formula; theory; free energy of segregation to grain boundaries [eV]; segregation energy at the deepest site [eV]; volume added per dissolved atom [Å³]
V in Cu at 600 K; DFT-r2SCAN; -0.330; -0.405; 3.91
aluminum containing dissolved hydrogen at 600 kelvin; DFT-r2SCAN; -0.218; -0.359; 4.23
Zr in Cu at 650 K; DFT-r2SCAN; -1.03; -1.22; 11.8
Zn in Al at 700 K; DFT-r2SCAN; -0.159; -0.212; -1.00